Simulation summary

compound & system & theory & remark & result \\
\hline
*N₂O → *NO + *N on C₆H₆*-precovered Mo(110), 1.7 C₆H₆* nm⁻² & simulation cell of 1.75 nm² in the surface plane & r2SCAN+rVV10//rev-vdW-DF2 & the same calculation in rev-vdW-DF2 missed its lab check on clean surfaces' barriers; an adsorbed state may be short-lived; it may split as it lands; the barrier may be too high, as the path starts above the reactants' lowest state; the layer rearranges into a higher form than its reference, and a lower one may exist; a lower path, on which other bonds change too, may exist & activation barrier from the adsorbed reactant 0.85 eV \\
V_O–H complex near the a-La₂O₃/a-SiO₂ interface & 6.0 angstroms inside the SiO₂ (amorphous) from interface 1 & TASK & one site in one model; the passivant doesn't stay bonded at the defect; includes a wider rearrangement of the stack; its depth differs with its charge; the same calculation in HSE06 missed its lab check & transition level above valence band of amorphous La2O3 (+3/+1) 0.17 eV \\